With r2SCAN, we obtain for Hf2CrN4 (R3m, no. 160) a mass per unit volume of 9.58 g/cm³, a decomposition energy ΔE_d (compound minus competing phases) of 126 meV/atom, a crystal binding energy relative to isolated atoms of 6.42 eV atom⁻¹ and a density of states at the Fermi energy of 0.18 per eV per atom. Calculations on Ga2Zn13O16 (R-3m, no. 166) with r2SCAN yield a mass per unit volume of 6.70 g/cm³ and a crystal binding energy relative to isolated atoms of 3.84 eV atom⁻¹. Calculations on InNb2O5 (Pnma) with r2SCAN yield a mass per unit volume of 4.67 g/cm³, a decomposition energy ΔE_d (compound minus competing phases) of 88 meV/atom, a crystal binding energy relative to isolated atoms of 6.13 eV atom⁻¹ and a density of states at the Fermi energy of 0.21 per eV per atom. With r2SCAN, we obtain for Ni2LaGe2 (I4/mmm, no. 139) a mass per unit volume of 7.70 g/cm³, a decomposition energy ΔE_d (compound minus competing phases) of -26 meV/atom, a crystal binding energy relative to isolated atoms of 4.90 eV atom⁻¹ and a density of states at the Fermi energy of 0.79 per eV per atom. Calculations on MnP-type PdSi (Pnma, no. 62) with r2SCAN yield a mass per unit volume of 7.56 g/cm³, a decomposition energy ΔE_d (compound minus competing phases) of 2 meV/atom, a crystal binding energy relative to isolated atoms of 4.89 eV atom⁻¹ and a density of states at the Fermi energy of 0.25 per eV per atom. In experiments on PdSi (Pnma), the density is 7.693 g/cm³ (MnP type, X-ray density). Calculations on Sc2MgSe4 (P6_122, no. 178) with r2SCAN yield a mass per unit volume of 4.38 g/cm³, a decomposition energy ΔE_d (compound minus competing phases) of 64 meV/atom and a crystal binding energy relative to isolated atoms of 4.61 eV atom⁻¹. Calculations on CuNi12O6(OH)10F4 (C2/m) with r2SCAN+U yield a mass per unit volume of 4.99 g/cm³, a decomposition energy ΔE_d (compound minus competing phases) of 36 meV/atom and a density of states at the Fermi energy of 0.08 per eV per atom. Calculations on PtCd8Ag16Ge7S32 (P1, no. 1) with r2SCANh yield a mass per unit volume of 4.94 g/cm³ and a decomposition energy ΔE_d (compound minus competing phases) of 38 meV/atom. With r2SCAN+rVV10, we obtain for NiTiF8 (P21212) (no spin) a mass per unit volume of 3.77 g/cm³ and a crystal binding energy relative to isolated atoms of 4.30 eV atom⁻¹. With r2SCAN+rVV10, we obtain for In2CrTe4 (P-3m1) a mass per unit volume of 5.71 g/cm³, a decomposition energy ΔE_d (compound minus competing phases) of 38 meV/atom, a crystal binding energy relative to isolated atoms of 3.12 eV atom⁻¹ and a density of states at the Fermi energy of 0.30 per eV per atom. Calculations on Na4Sn2Ge3O12 (R-3c) with r2SCAN yield a mass per unit volume of 4.40 g/cm³, a decomposition energy ΔE_d (compound minus competing phases) of 16 meV/atom and a crystal binding energy relative to isolated atoms of 4.59 eV atom⁻¹. With r2SCAN, we obtain for Mg8ThSi7F48 (R-3) a mass per unit volume of 3.40 g/cm³, a decomposition energy ΔE_d (compound minus competing phases) of 36 meV/atom and a crystal binding energy relative to isolated atoms of 5.10 eV atom⁻¹.